DFT results

| formula | space group | functional | net moment [μB/atom] |
|---|---|---|---|
| tetragonal ZrVSi | P4/nmm, no. 129 | PBEsol | 0.0 |
| hexagonal Re2RuC | P-6m2, no. 187 | r2SCAN | 0.0 |
| orthorhombic ZrSnSeS2 | Pnma, no. 62 | r2SCAN+rVV10 | 0.0 |
| monoclinic Li6InSn8Br24 | C2, no. 5 | HSEsol | 0.0 |